Compound; Space group; System; Method; Remark; Result; lab value
Sc6Se2Te7; C2/m; -; rev-vdW-DF2; -; direction-averaged hole mass m_h (harmonic mean) 0.255 m0; -
rhombohedral FeAgC2O6; R-3; -; DFT-PBE; not the ground state; "direction-averaged hole mass m_h (harmonic mean) 2.309 m0; G_VRH 26.77 GPa; E_Hill 71.17 GPa; stiffness matrix element C11 162.3 GPa; stiffness matrix element C12 62.60 GPa; stiffness matrix element C13 45.66 GPa"; -
monoclinic GaScO3; C2/m; [100] axis strained uniaxially by -2%; DFT-PBEsol; doubtful; direction-averaged hole mass m_h (harmonic mean) 1.293 m0; -
tetragonal Zr2LaKO6; P4/mmm; at a pressure of 10 GPa; DFT-PBEsol; doubtful; direction-averaged hole mass m_h (harmonic mean) 1.311 m0; -
TiZrO4; R-3m; at 5 GPa; DFT-PBEsol; -; direction-averaged hole mass m_h (harmonic mean) 0.716 m0; -
monoclinic Cd4Pb4S7Se; Cm; -; DFT-PBEsol; -; direction-averaged hole mass m_h (harmonic mean) 0.540 m0; -
tetragonal ZrPbO3; P4mm; -; DFT-PBEsol; -; direction-averaged hole mass m_h (harmonic mean) 0.578 m0; -
MgZnF4; I41/amd; at 2.5 GPa; PBE+D3; doubtful; direction-averaged hole mass m_h (harmonic mean) 2.268 m0; -
trigonal GeSi5; P3m1; [0001] axis strained uniaxially by +2%; DFT (LDA); -; direction-averaged hole mass m_h (harmonic mean) 0.185 m0; -
orthorhombic Ti2LaKO6; Pmm2; lattice fixed to that of KLaHf2O6; DFT-r2SCAN; -; direction-averaged hole mass m_h (harmonic mean) 1.575 m0; -
InGa3Se3S; P3m1; -2.4% biaxial strain in the (0001) plane; PBE+D3(BJ); -; "direction-averaged hole mass m_h (harmonic mean) 0.303 m0; energy difference ΔE with respect to the unstrained lattice 10.03 meV/atom; average of the two in-plane principal stresses (tension taken as positive) -2.796 GPa"; -
orthorhombic TlCl; Cmcm; under biaxial strain of +1% in the (100) plane, other dimensions fixed; DFT-PBE; -; direction-averaged hole mass m_h (harmonic mean) 0.472 m0; unstrained TlCl (CsCl structure, Pm-3m): hole mass 0.58 m_e (along parallel, polaron mass, X point)
rhombohedral GaIn2AlO6; R3; -; DFT-r2SCAN; doubtful; direction-averaged hole mass m_h (harmonic mean) 1.900 m0; -
rhombohedral Ga2HgCa2O6; R-3m; -; DFT-PBEsol; doubtful; direction-averaged hole mass m_h (harmonic mean) 1.294 m0; -
W3MoS8; Imm2; +2.25% biaxial strain in the (010) plane; PBE+D3(BJ); -; "direction-averaged hole mass m_h (harmonic mean) 0.599 m0; energy difference ΔE with respect to the unstrained lattice 15.23 meV/atom; average of the two in-plane principal stresses (tension taken as positive) 6.170 GPa"; -
pseudocubic In2CdSe4; -; under biaxial strain of +1% in the (001) plane, other dimensions fixed; DFT-r2SCAN; doubtful; direction-averaged hole mass m_h (harmonic mean) 0.421 m0; -
MgSeO4; Cmcm; -; mBJ; -; direction-averaged hole mass m_h (harmonic mean) 2.540 m0; -
kyanite (Al2SiO5); P-1; at a pressure of 1.5 GPa; PBEsol+D3; -; direction-averaged hole mass m_h (harmonic mean) 2.396 m0; -
rhombohedral YbNaSe2; R-3m; -; DFT-r2SCAN; 4f levels left out; direction-averaged hole mass m_h (harmonic mean) 0.425 m0; -
cubic InK3F6; Fm-3m; -; DFT-PBEsol; doubtful; direction-averaged hole mass m_h (harmonic mean) 2.017 m0; -
tetragonal Zn2STe; P-4m2; -0.75% (110) biaxial strain; DFT-PBE; -; "direction-averaged hole mass m_h (harmonic mean) 0.232 m0; energy difference ΔE with respect to the unstrained lattice 0.711 meV/atom; average of the two in-plane principal stresses (tension taken as positive) -0.541 GPa"; -
monoclinic SnTi2Ca3O9; Pm; lattice fixed to that of Pb3Ti2SnO9; DFT-PBE; doubtful; direction-averaged hole mass m_h (harmonic mean) 1.701 m0; -
tetragonal MgSrS2; P4/mmm; -; DFT-PBEsol; -; "direction-averaged hole mass m_h (harmonic mean) 0.429 m0; G_VRH 38.78 GPa; E_Hill 96.01 GPa; stiffness matrix element C11 110.3 GPa; stiffness matrix element C12 47.90 GPa"; -
InAgI2; -; sheet, uniaxially strained by +0.8% along a shortest lattice vector; DFT-PBE; doubtful; direction-averaged hole mass m_h (harmonic mean) 0.854 m0; -